Relaxed structures from a DFT study of Si on Y's site in Y2O3 (Ia-3)

They can include metastable forms and reference structures, such as a clean host or a free molecule. Learned potentials proposed many of the starting structures, and made any amorphous part.

A periodic cell (O96SiY63, charge -2, net moment 1 μB), relaxed in HSE06:
160
Lattice="0 -10.6089 -10.6089 -10.6089 10.6089 0 10.6089 0 -10.6089" pbc="T T T"
O 6.772 -6.683 -20.168
O 9.463 -9.121 -19.784
O 1.375 -1.054 -19.692
Y 7.606 -5.305 -18.568
Y -2.311 0.002 -18.558
Y -0.002 2.649 -18.252
Y 5.291 -2.638 -18.246
O 9.219 -6.358 -17.408
O 3.922 -4.261 -17.411
O 1.379 1.048 -17.403
O 6.345 -6.8 -17.293
O 1.04 -3.824 -17.287
O -1.026 -1.491 -17.278
O 6.775 -3.925 -16.971
O 3.806 -1.381 -16.979
O -1.488 1.374 -16.924
Y 7.955 -7.612 -15.905
Y 0.015 -5.336 -15.88
Y 5.301 -5.322 -15.913
Y 2.653 -3.006 -15.922
Y -2.622 -2.318 -15.913
Y 0.008 0.005 -15.917
Y 2.647 2.308 -15.918
O -1.468 -3.92 -14.865
O 9.109 -3.929 -14.889
O 1.506 -1.38 -14.87
O -3.821 1.371 -14.864
O 3.82 -6.741 -14.849
O 4.265 -3.825 -14.544
O -4.22 -1.506 -14.541
O 6.316 -1.495 -14.546
O 1.05 1.489 -14.529
O -1.044 3.807 -14.532
O 3.961 -9.742 -14.391
O 6.681 -6.35 -14.423
O 1.397 -4.251 -14.427
O -1.359 -1.046 -14.417
O 3.919 1.043 -14.421
Y 0.014 -2.658 -13.607
Y 5.306 -7.961 -13.542
Y -2.292 -5.316 -13.25
Y 3.021 -5.306 -13.252
Y -2.973 0.004 -13.259
Y 2.307 0.001 -13.261
Y 7.574 -0.002 -13.264
Y -2.297 5.317 -13.267
Y 0.028 -8.023 -12.868
Y -5.278 -2.668 -12.945
Y 5.301 -2.653 -12.912
Si -7.371 0.474 -12.888
Y 0.014 2.658 -12.914
O -6.675 -0.981 -12.281
O 1.411 -6.316 -12.123
O -3.927 -4.255 -12.096
O 6.679 -4.251 -12.105
O 3.92 -1.037 -12.099
O -1.338 1.038 -12.102
O 1.397 4.26 -12.096
O 4.337 -6.694 -11.998
O -1.043 -3.806 -11.99
O 1.05 -1.487 -11.991
O -4.138 1.529 -11.992
O 6.305 1.492 -11.978
O 4.26 3.829 -11.983
O -1.083 6.753 -12.006
O -3.832 -1.363 -11.666
O 1.509 1.384 -11.653
O -1.464 3.922 -11.657
O -1.505 -6.681 -11.634
O 3.818 -3.897 -11.649
O 6.777 -1.385 -11.649
O 1.077 -8.945 -11.171
Y 2.692 -7.673 -10.668
Y -5.311 -5.292 -10.606
Y 0.022 -5.331 -10.611
Y -2.651 -2.99 -10.615
Y -8.025 -2.29 -10.647
Y 2.649 -2.303 -10.604
Y 0.014 0 -10.603
Y 5.294 -0.002 -10.599
Y 10.574 -0.037 -10.645
Y -5.32 0.108 -10.641
Y -2.609 2.324 -10.594
Y 7.95 2.298 -10.605
Y 2.65 3.007 -10.601
Y -5.298 5.324 -10.593
Y 0.01 5.331 -10.632
Y -2.638 7.607 -10.619
O 1.489 -3.912 -9.577
O -1.484 -1.376 -9.588
O -3.788 3.939 -9.552
O 1.513 6.684 -9.559
O -6.768 1.403 -9.485
O 3.796 1.379 -9.546
O -1.544 9.205 -9.505
O -6.35 -1.456 -9.29
O 1.043 -6.739 -9.193
O -4.262 -3.809 -9.235
O 4.261 -1.502 -9.227
O -1.019 1.484 -9.229
O 1.038 3.817 -9.23
O -4.23 6.803 -9.219
O -1.39 -4.255 -9.123
O 1.383 -1.049 -9.113
O 6.645 1.036 -9.1
O -3.918 1.069 -9.134
O -6.662 4.262 -9.119
O 3.919 4.264 -9.118
O -1.361 6.337 -9.125
Y -0.008 -2.654 -8.295
Y 5.29 2.647 -8.293
Y -5.294 2.67 -8.288
Y 0.001 7.961 -8.302
Y 2.302 -5.319 -7.974
Y -7.617 0.007 -7.974
Y -2.307 0 -7.956
Y 2.297 5.304 -7.955
Y 2.999 -0.012 -7.934
Y -2.976 5.307 -7.949
Y 0.004 2.64 -7.595
Y -5.297 7.938 -7.61
O -3.949 -1.038 -6.811
O 1.385 1.04 -6.819
O -1.361 4.267 -6.78
O -6.663 6.33 -6.814
O -3.911 9.537 -6.791
O 1.037 -3.857 -6.718
O -1.097 -1.492 -6.714
O -6.344 1.504 -6.664
O 4.27 1.468 -6.656
O -4.238 3.821 -6.673
O 3.845 -1.402 -6.361
O -1.53 1.395 -6.386
O 1.515 3.919 -6.354
O -9.12 3.914 -6.341
O -3.798 6.678 -6.34
Y 0.001 -5.303 -5.308
Y -2.651 -2.302 -5.31
Y -5.314 0.003 -5.313
Y 2.59 2.28 -5.271
Y -2.637 3.001 -5.286
Y -5.302 5.301 -5.308
Y -7.983 7.604 -5.317
Y -5.267 10.57 -5.338
Y 0.013 0.019 -5.239
O 1.284 -1.553 -4.534
O -3.834 1.388 -4.262
O -6.796 3.922 -4.259
O 0.879 1.709 -4.081
O -1.091 3.858 -3.899
O -6.329 6.784 -3.93
O -1.435 -1.033 -3.809
O -3.94 4.266 -3.798
O -9.217 6.305 -3.813
Y 0.043 -2.588 -3.021
Y -5.313 2.656 -2.999
Y -7.602 5.316 -2.66
O -1.462 1.018 -1.5
O -9.734 8.916 -1.214
O -6.788 6.725 -1.059

A periodic cell (O96SiY63, charge -1), relaxed in HSE06:
160
Lattice="0 -10.6089 -10.6089 -10.6089 10.6089 0 10.6089 0 -10.6089" pbc="T T T"
Y 5.279 -5.289 -21.187
Y 0.003 -0.002 -21.207
O 6.791 -6.66 -20.159
O 9.577 -9.118 -19.817
O 1.377 -1.041 -19.723
Y 7.607 -5.294 -18.554
Y -2.3 0 -18.564
Y 5.285 -2.72 -18.209
Y 0.011 2.649 -18.201
O 4.114 -4.478 -17.695
O 0.775 -4.026 -17.481
O 9.228 -6.357 -17.405
O 1.401 1.035 -17.402
O 6.342 -6.788 -17.286
O -1.057 -1.487 -17.321
O 6.8 -3.922 -16.923
O -1.455 1.361 -16.93
O 3.707 -1.582 -16.807
Y 5.212 -5.289 -16.013
Y 0.023 -0.049 -15.963
Y 5.308 -10.603 -15.911
Y 7.947 -7.602 -15.912
Y 0.016 -5.298 -15.928
Y -2.64 -2.31 -15.925
Y 2.673 2.308 -15.895
Y 5.306 -0.017 -15.771
Si 3.306 -2.036 -15.221
O 1.666 -1.63 -15.011
O 3.798 -6.647 -14.87
O -1.548 -3.925 -14.873
O 9.137 -3.926 -14.88
O -3.809 1.385 -14.868
O 3.91 -3.577 -14.808
O -4.239 -1.486 -14.533
O 6.47 -1.503 -14.495
O 1.07 1.393 -14.546
O -1.04 3.803 -14.545
O 3.93 -9.552 -14.415
O 6.662 -6.331 -14.45
O -1.32 -1.049 -14.447
O 3.94 1.196 -14.36
O 1.117 -4.51 -14.189
Y 5.298 -7.93 -13.613
Y 0.024 -2.741 -13.622
Y -2.296 -5.308 -13.272
Y 2.899 -5.282 -13.308
Y -2.985 -0.004 -13.275
Y 2.413 -0.026 -13.262
Y -2.329 5.314 -13.284
Y 7.649 0.017 -13.228
Y 0.002 -7.947 -12.913
Y -5.294 -2.653 -12.909
Y 5.224 -2.496 -12.947
Y 0.009 2.621 -12.936
O 6.636 -4.229 -12.16
O -3.927 -4.264 -12.095
O -6.678 -1.039 -12.086
O -1.38 1.037 -12.108
O 1.373 4.244 -12.131
O 4.245 -6.79 -11.998
O 1.399 -6.392 -12.046
O -1.052 -3.805 -11.977
O 1.082 -1.502 -12.039
O -4.265 1.483 -11.996
O 4.259 3.849 -11.991
O -1.07 6.794 -12.016
O 3.932 -0.959 -11.944
O 6.374 1.52 -11.949
O 3.785 -3.881 -11.756
O -3.809 -1.374 -11.653
O 6.755 -1.358 -11.659
O 1.493 1.365 -11.662
O -1.506 3.909 -11.687
O 1.498 -9.243 -11.648
O -1.478 -6.675 -11.638
Y 5.28 -5.288 -10.659
Y 2.652 -7.616 -10.603
Y 0.011 -5.303 -10.611
Y -2.648 -3.002 -10.611
Y -7.966 -2.302 -10.602
Y 2.657 -2.289 -10.595
Y -5.304 -0.005 -10.602
Y 0.006 -0.008 -10.634
Y -2.657 2.301 -10.617
Y 7.97 2.331 -10.579
Y 2.641 3.001 -10.613
Y -0.015 5.292 -10.63
Y -2.688 7.605 -10.644
Y 5.33 0.03 -10.545
O 1.505 -3.924 -9.562
O -1.487 -1.386 -9.565
O -3.846 3.916 -9.59
O 1.471 6.688 -9.636
O -1.534 9.24 -9.598
O -6.814 1.354 -9.529
O 3.807 1.378 -9.543
O 1.013 3.802 -9.251
O -4.296 6.792 -9.256
O 1.042 -6.792 -9.21
O -4.231 -3.792 -9.225
O -6.357 -1.492 -9.18
O 4.262 -1.487 -9.191
O -1.057 1.468 -9.239
O 3.894 4.211 -9.183
O -1.437 6.329 -9.188
O -1.369 -4.264 -9.109
O 1.379 -1.044 -9.131
O -3.934 1.045 -9.119
O 6.697 1.09 -9.074
O -6.69 4.258 -9.125
Y 0 -2.651 -8.307
Y -5.319 2.638 -8.296
Y 5.276 2.686 -8.299
Y -0.027 7.908 -8.329
Y 2.306 -5.306 -7.954
Y -3.012 5.29 -7.98
Y -7.617 -0.037 -7.937
Y -2.327 -0.013 -7.949
Y 2.999 0.002 -7.946
Y 2.264 5.336 -7.929
Y -0.012 2.649 -7.618
Y -5.302 7.956 -7.606
O -3.968 -1.041 -6.754
O 1.377 1.03 -6.789
O -1.43 4.202 -6.816
O -6.689 6.356 -6.795
O -3.928 9.573 -6.797
O 1.043 -3.816 -6.686
O -1.044 -1.492 -6.69
O -6.353 1.405 -6.651
O 4.257 1.495 -6.674
O -4.301 3.809 -6.691
O -3.81 6.686 -6.376
O 3.818 -1.376 -6.333
O -1.503 1.354 -6.35
O -9.111 3.918 -6.338
O 1.484 3.878 -6.348
Y -2.636 -2.302 -5.303
Y 0.002 0.003 -5.302
Y 2.641 2.305 -5.305
Y -2.66 2.989 -5.312
Y -10.605 5.304 -5.302
Y -5.3 5.317 -5.307
Y -7.954 7.612 -5.303
O 1.501 -1.379 -4.259
O -6.796 3.968 -4.27
O -3.809 1.374 -4.21
O 1.049 1.487 -3.917
O -1.099 3.756 -3.916
O -6.344 6.817 -3.924
O -1.344 -1.031 -3.798
O -3.926 4.285 -3.829
O -9.224 6.353 -3.819
Y 0.006 -2.652 -2.999
Y -5.278 2.706 -2.961
Y -7.606 5.318 -2.65
Y 2.308 0.003 -2.648
O -1.364 1.062 -1.463
O -9.563 9.118 -1.379
O -6.788 6.705 -1.045

A periodic cell (O96SiY63, net moment 1 μB), relaxed in HSE06:
160
Lattice="0 -10.6089 -10.6089 -10.6089 10.6089 0 10.6089 0 -10.6089" pbc="T T T"
O 6.798 -6.691 -20.176
O 9.596 -9.138 -19.847
O 1.382 -1.019 -19.679
Y 7.621 -5.304 -18.568
Y -2.295 0.007 -18.566
Y 5.309 -2.649 -18.221
Y 0.007 2.64 -18.213
O 9.228 -6.359 -17.393
O 3.928 -4.259 -17.4
O 1.382 1.037 -17.385
O 6.351 -6.798 -17.291
O 1.04 -3.804 -17.28
O -1.051 -1.492 -17.29
O 6.792 -3.925 -16.958
O 3.815 -1.386 -16.954
O -1.496 1.378 -16.948
Y 7.948 -7.614 -15.91
Y 5.309 -5.307 -15.919
Y 10.607 -5.295 -15.903
Y 2.651 -3.004 -15.911
Y -2.648 -2.305 -15.907
Y -0.001 -0.003 -15.905
Y 2.651 2.301 -15.904
O 3.82 -6.717 -14.856
O -1.49 -3.915 -14.869
O 9.124 -3.928 -14.864
O 1.487 -1.385 -14.87
O -3.886 1.379 -14.851
O 4.26 -3.826 -14.532
O -4.263 -1.493 -14.522
O 6.374 -1.482 -14.524
O 1.042 1.485 -14.527
O -1.053 3.805 -14.529
O 6.669 -6.364 -14.413
O 1.379 -4.272 -14.407
O -1.394 -1.039 -14.414
O 3.929 1.049 -14.416
O 3.726 -9.67 -14.185
Y 5.291 -7.942 -13.589
Y -0.003 -2.652 -13.608
Y -2.311 -5.307 -13.259
Y 2.999 -5.31 -13.265
Y -3.021 0 -13.252
Y 2.303 0.001 -13.258
Y 7.641 0 -13.27
Y -2.304 5.307 -13.268
Si -7.921 0.03 -13.212
Y 0.025 -8.003 -13.038
Y -5.326 -2.664 -12.936
Y 5.309 -2.646 -12.917
Y -0.002 2.654 -12.91
O 1.845 -9.574 -12.151
O -6.88 -0.886 -12.243
O 1.4 -6.463 -12.116
O 6.674 -4.257 -12.101
O -3.941 -4.238 -12.113
O 3.93 -1.042 -12.099
O -1.399 1.047 -12.11
O 1.382 4.282 -12.121
O 4.28 -6.781 -11.983
O -1.043 -3.823 -11.989
O 1.043 -1.486 -12.006
O -4.279 1.498 -11.986
O 6.382 1.489 -11.993
O 4.259 3.836 -11.992
O -1.088 6.757 -12.016
O -1.483 -6.693 -11.668
O 3.81 -3.93 -11.665
O -3.898 -1.373 -11.652
O 6.81 -1.374 -11.659
O 1.488 1.39 -11.658
O -1.485 3.921 -11.646
Y 2.708 -7.624 -10.64
Y -5.3 -5.303 -10.606
Y -0.003 -5.325 -10.614
Y 5.312 -5.285 -10.609
Y -2.645 -2.996 -10.6
Y -8.016 -2.326 -10.584
Y 2.647 -2.305 -10.615
Y -5.323 0.035 -10.594
Y -0.006 0 -10.615
Y 5.307 0.002 -10.601
Y -2.652 2.312 -10.611
Y 7.99 2.304 -10.614
Y 2.655 2.999 -10.605
Y 0.005 5.317 -10.621
Y -2.644 7.607 -10.622
Y 0.003 10.511 -10.636
O 1.498 -3.941 -9.575
O -1.492 -1.376 -9.584
O -6.832 1.377 -9.567
O -3.819 3.928 -9.56
O -1.493 9.238 -9.563
O 3.817 1.377 -9.549
O 1.504 6.677 -9.528
O 1.067 -6.85 -9.264
O -6.347 -1.479 -9.262
O -4.253 -3.815 -9.229
O 4.264 -1.502 -9.228
O 1.385 -1.035 -9.177
O -1.064 1.496 -9.243
O 1.044 3.822 -9.248
O -6.696 4.233 -9.159
O -4.249 6.796 -9.232
O -1.37 -4.269 -9.127
O -3.96 1.044 -9.135
O 6.695 1.044 -9.116
O 3.933 4.257 -9.117
O -1.375 6.355 -9.124
Y 0.043 -2.615 -8.252
Y 5.302 2.635 -8.293
Y -5.305 2.659 -8.296
Y 0 7.956 -8.295
Y 2.291 -5.324 -7.964
Y -2.314 -0.007 -7.952
Y -2.995 5.307 -7.956
Y 2.313 5.305 -7.955
Y -7.608 -0.004 -7.934
Y 2.965 -0.044 -7.919
Y -0.012 2.658 -7.625
Y -5.294 7.956 -7.612
O 1.393 1.11 -6.873
O -3.951 -1.037 -6.797
O -1.386 4.268 -6.788
O -6.713 6.37 -6.798
O -3.923 9.584 -6.772
O 1.034 -3.907 -6.706
O -1.127 -1.49 -6.715
O -6.345 1.493 -6.68
O -4.264 3.817 -6.691
O 4.267 1.47 -6.622
O -1.487 1.368 -6.373
O 1.495 3.96 -6.369
O -3.818 6.689 -6.353
O 3.884 -1.395 -6.329
O -9.12 3.901 -6.35
Y -7.982 7.666 -5.362
Y -2.628 -2.308 -5.303
Y -5.296 -0.002 -5.297
Y 0.084 0.006 -5.323
Y 2.585 2.341 -5.326
Y -2.643 2.99 -5.309
Y -5.315 5.31 -5.303
Y -0.006 5.303 -5.302
Y -5.306 10.571 -5.308
O -3.805 1.378 -4.255
O -6.806 3.934 -4.256
O 0.855 1.741 -4.2
O -1.088 3.85 -3.912
O -6.337 6.8 -3.937
O -1.308 -1.045 -3.826
O -3.939 4.261 -3.821
O -9.212 6.462 -3.829
O 1.841 -0.977 -3.605
Y -5.299 2.657 -2.995
Y 0.037 -2.604 -2.913
Y -7.611 5.333 -2.668
O -1.308 1.035 -1.494
O -6.793 6.733 -1.055
O -9.79 8.819 -1.079

A periodic cell (O96SiY63, charge +2, net moment 1 μB), relaxed in HSE06:
160
Lattice="0 -10.6089 -10.6089 -10.6089 10.6089 0 10.6089 0 -10.6089" pbc="T T T"
O 6.799 -6.685 -20.18
O 9.596 -9.138 -19.84
O 1.372 -1.029 -19.69
Y 7.614 -5.302 -18.566
Y -2.299 0.005 -18.555
Y 5.306 -2.646 -18.236
Y 0.004 2.649 -18.207
O 9.232 -6.336 -17.388
O 3.932 -4.259 -17.405
O 1.379 1.05 -17.386
O 6.353 -6.791 -17.294
O 1.044 -3.828 -17.28
O -1.059 -1.497 -17.287
O 6.797 -3.918 -16.963
O 3.82 -1.387 -16.97
O -1.501 1.381 -16.944
Y 7.95 -7.609 -15.911
Y 0.012 -5.31 -15.913
Y 5.318 -5.294 -15.92
Y 2.656 -3.002 -15.914
Y -2.646 -2.322 -15.909
Y -0.001 -0.003 -15.903
Y 2.65 2.306 -15.904
O 3.83 -6.721 -14.871
O -1.487 -3.949 -14.871
O 9.122 -3.916 -14.853
O 1.486 -1.389 -14.867
O -3.909 1.371 -14.863
O 4.258 -3.83 -14.53
O -4.279 -1.498 -14.537
O 6.375 -1.491 -14.53
O 1.043 1.484 -14.527
O -1.043 3.823 -14.534
O 6.671 -6.369 -14.409
O 1.38 -4.28 -14.41
O -1.4 -1.055 -14.415
O 3.929 1.044 -14.423
O 3.672 -9.662 -14.274
Y 5.299 -7.934 -13.59
Y 0.001 -2.655 -13.606
Y -2.309 -5.301 -13.253
Y 3.002 -5.305 -13.265
Y -3.024 -0.002 -13.262
Y 2.305 -0.001 -13.261
Y 7.625 -0.001 -13.262
Y -2.308 5.299 -13.26
Y -0.029 -7.941 -12.876
Y -5.32 -2.668 -12.938
Y 5.307 -2.651 -12.917
Y -0.004 2.65 -12.914
O 1.773 -9.552 -12.312
O -6.937 -0.891 -12.338
O 1.396 -6.432 -12.072
O 6.673 -4.259 -12.096
O -3.933 -4.243 -12.128
O 3.929 -1.047 -12.096
O -1.401 1.036 -12.103
O 1.38 4.274 -12.116
O 4.277 -6.777 -11.983
O -1.049 -3.822 -11.985
O 1.041 -1.492 -11.989
O -4.282 1.497 -11.993
O 6.374 1.484 -11.991
O 4.261 3.835 -11.995
O -1.087 6.754 -12.002
O -1.482 -6.689 -11.651
O 3.804 -3.931 -11.658
O -3.917 -1.373 -11.663
O 6.81 -1.38 -11.659
O 1.483 1.382 -11.65
O -1.489 3.913 -11.646
Y 2.723 -7.577 -10.604
Y -5.304 -5.3 -10.61
Y -0.001 -5.304 -10.597
Y 5.32 -5.284 -10.61
Y -2.666 -2.992 -10.614
Y -8.026 -2.331 -10.596
Y 2.653 -2.306 -10.618
Y -5.333 0.045 -10.605
Y -0.004 0.001 -10.619
Y 5.316 -0.005 -10.614
Y -2.655 2.308 -10.614
Y 7.968 2.292 -10.591
Y 2.655 3 -10.615
Y -0.002 5.303 -10.612
Y -2.652 7.6 -10.612
Y -0.028 10.49 -10.619
O 1.488 -3.934 -9.558
O -1.505 -1.381 -9.568
O -6.848 1.383 -9.588
O 3.825 1.383 -9.559
O -3.822 3.919 -9.556
O -1.497 9.229 -9.558
O 1.501 6.671 -9.535
O -6.354 -1.473 -9.287
O 1.066 -6.825 -9.243
O -4.255 -3.813 -9.239
O 4.265 -1.495 -9.226
O -1.067 1.487 -9.222
O 1.048 3.806 -9.236
O -4.255 6.791 -9.222
O -1.378 -4.258 -9.128
O 1.379 -1.043 -9.126
O -3.963 1.027 -9.137
O 6.696 1.044 -9.115
O -6.699 4.252 -9.139
O 3.933 4.26 -9.125
O -1.376 6.347 -9.116
Y 0.008 -2.653 -8.317
Y -5.304 2.655 -8.293
Y 5.322 2.656 -8.313
Y -0.004 7.945 -8.285
Y -2.315 -0.011 -7.969
Y 3.003 -0.008 -7.984
Y -2.985 5.294 -7.956
Y 2.319 5.305 -7.964
Y 2.295 -5.306 -7.947
Y -7.62 -0.002 -7.942
Y 0.005 2.646 -7.626
Y -5.295 7.943 -7.62
O -3.914 -1.049 -6.798
O 1.398 1.025 -6.791
O -1.369 4.234 -6.785
O -6.694 6.354 -6.768
O -3.949 9.566 -6.778
O 1.071 -3.77 -6.662
O -1.009 -1.481 -6.676
O -6.348 1.49 -6.688
O 4.283 1.482 -6.654
O -4.249 3.795 -6.686
O 1.509 3.911 -6.366
O -3.814 6.674 -6.356
O 3.781 -1.382 -6.34
O -1.458 1.347 -6.328
O -9.121 3.944 -6.34
Y 2.694 2.349 -5.389
Y -0.007 -5.276 -5.289
Y -2.645 -2.315 -5.298
Y -5.301 -0.004 -5.304
Y -0.021 -0.007 -5.34
Y -2.647 2.981 -5.3
Y -5.283 5.277 -5.302
Y -7.883 7.591 -5.308
Y -5.305 10.557 -5.321
O -3.804 1.37 -4.26
O -6.793 3.93 -4.254
O 0.803 1.833 -4.158
O -1.018 3.775 -3.904
O -6.323 6.778 -3.94
O -1.322 -1.038 -3.825
O 1.753 -0.902 -3.766
O -3.904 4.244 -3.82
O -9.205 6.486 -3.809
Y -5.301 2.646 -2.994
Y 0.001 -2.626 -2.894
Si 2.648 0.024 -2.691
Y -7.611 5.312 -2.651
O -1.333 1.039 -1.468
O -6.788 6.734 -1.064
O -9.768 8.855 -1.125

A periodic cell (O96SiY63, charge +1), relaxed in HSE06:
160
Lattice="0 -10.6089 -10.6089 -10.6089 10.6089 0 10.6089 0 -10.6089" pbc="T T T"
O 6.801 -6.687 -20.179
O 9.599 -9.134 -19.848
O 1.38 -1.021 -19.687
Y 7.616 -5.303 -18.568
Y -2.301 0.011 -18.57
Y 5.314 -2.646 -18.226
Y 0.005 2.651 -18.215
O 9.234 -6.338 -17.392
O 3.932 -4.256 -17.404
O 1.381 1.053 -17.389
O 6.356 -6.792 -17.294
O 1.042 -3.808 -17.283
O -1.063 -1.487 -17.295
O 6.801 -3.919 -16.958
O 3.825 -1.383 -16.962
O -1.5 1.386 -16.953
Y 7.949 -7.609 -15.913
Y 5.309 -5.303 -15.921
Y 2.652 -3.001 -15.916
Y -2.655 -2.305 -15.914
Y -0.004 0.002 -15.91
Y 2.65 2.308 -15.908
O 3.817 -6.723 -14.861
O -1.491 -3.913 -14.877
O 9.129 -3.916 -14.859
O 1.484 -1.382 -14.873
O -3.907 1.375 -14.866
O 4.258 -3.829 -14.534
O -4.283 -1.494 -14.534
O 6.38 -1.486 -14.532
O 1.041 1.489 -14.531
O -1.045 3.822 -14.536
O 6.667 -6.369 -14.412
O 1.378 -4.273 -14.41
O -1.402 -1.036 -14.421
O 3.929 1.047 -14.425
O 3.7 -9.69 -14.228
Y 5.285 -7.942 -13.595
Y -0.006 -2.649 -13.614
Y -2.309 -5.301 -13.262
Y 2.997 -5.309 -13.269
Si -7.948 0.002 -13.264
Y -3.029 0.002 -13.264
Y 2.303 0.002 -13.264
Y 7.631 0.002 -13.264
Y -2.309 5.304 -13.265
Y 0.017 -7.987 -13.02
Y -5.323 -2.664 -12.933
Y 5.307 -2.648 -12.923
Y -0.006 2.653 -12.914
O -6.909 -0.915 -12.299
O 1.816 -9.608 -12.208
O 1.4 -6.461 -12.108
O 6.671 -4.256 -12.1
O -3.942 -4.237 -12.115
O 3.929 -1.043 -12.102
O -1.402 1.04 -12.106
O 1.378 4.276 -12.117
O 4.277 -6.781 -11.982
O -1.045 -3.818 -11.991
O 1.041 -1.485 -11.997
O -4.283 1.497 -11.993
O 6.38 1.49 -11.995
O 4.258 3.833 -11.993
O -1.092 6.754 -12.009
O -1.48 -6.689 -11.668
O 3.804 -3.929 -11.663
O -3.907 -1.371 -11.661
O 6.807 -1.375 -11.662
O 1.484 1.386 -11.654
O -1.491 3.916 -11.65
Y 2.712 -7.606 -10.627
Y -5.3 -5.302 -10.607
Y -0.003 -5.33 -10.625
Y 5.313 -5.284 -10.613
Y -2.66 -2.997 -10.615
Y -8.019 -2.33 -10.59
Y 2.65 -2.304 -10.619
Y -5.329 0.04 -10.601
Y -0.004 0.002 -10.618
Y 5.317 0.003 -10.616
Y -2.655 2.309 -10.614
Y 7.991 2.305 -10.615
Y 2.652 3.004 -10.612
Y -0.004 5.311 -10.614
Y -2.65 7.608 -10.618
Y 0.001 10.511 -10.642
O 1.489 -3.938 -9.568
O -1.5 -1.383 -9.575
O -6.835 1.383 -9.576
O 3.825 1.387 -9.565
O -3.822 3.925 -9.561
O -1.494 9.24 -9.568
O 1.497 6.673 -9.535
O 1.068 -6.832 -9.256
O -6.347 -1.475 -9.275
O -4.253 -3.813 -9.233
O 4.265 -1.491 -9.233
O -1.063 1.491 -9.232
O 1.042 3.812 -9.244
O -4.261 6.799 -9.227
O -1.375 -4.268 -9.135
O 1.381 -1.049 -9.138
O -3.958 1.033 -9.136
O 6.695 1.048 -9.121
O -6.703 4.248 -9.147
O 3.932 4.26 -9.123
O -1.381 6.356 -9.123
Y 0.005 -2.647 -8.312
Y 5.314 2.65 -8.301
Y -5.305 2.658 -8.298
Y -0.004 7.957 -8.295
Y 2.295 -5.303 -7.959
Y -2.301 -0.008 -7.957
Y 2.997 0.006 -7.979
Y -2.994 5.306 -7.959
Y 2.315 5.306 -7.959
Y -7.612 -0.002 -7.939
Y -0.004 2.656 -7.623
Y -5.305 7.954 -7.62
O -3.914 -1.045 -6.797
O 1.38 1.025 -6.841
O -1.381 4.256 -6.796
O -6.703 6.364 -6.771
O -3.958 9.58 -6.782
O 1.068 -3.773 -6.662
O -1.01 -1.471 -6.679
O -6.344 1.494 -6.685
O -4.261 3.813 -6.691
O 4.262 1.478 -6.644
O -9.12 3.942 -6.35
O 1.497 3.939 -6.384
O -3.822 6.687 -6.358
O 3.774 -1.379 -6.343
O -1.494 1.372 -6.35
Y -0.003 -5.276 -5.293
Y -2.618 -2.302 -5.304
Y -5.292 0.001 -5.303
Y 5.28 -0.037 -5.317
Y 0.001 0.101 -5.276
Y 2.589 2.334 -5.328
Y -2.65 3.004 -5.3
Y -5.296 5.288 -5.305
Y -0.004 5.302 -5.304
Y -7.897 7.61 -5.292
O -3.802 1.379 -4.256
O -6.805 3.932 -4.255
O 0.828 1.784 -4.208
O -1.092 3.858 -3.909
O -6.332 6.785 -3.936
O -1.314 -1.037 -3.813
O -3.938 4.259 -3.818
O -9.209 6.465 -3.811
O 1.816 -0.997 -3.71
Y -5.302 2.652 -2.995
Y 0.017 -2.618 -2.898
Y -7.612 5.313 -2.649
O -1.314 1.041 -1.497
O -6.792 6.726 -1.058
O -9.781 8.828 -1.101
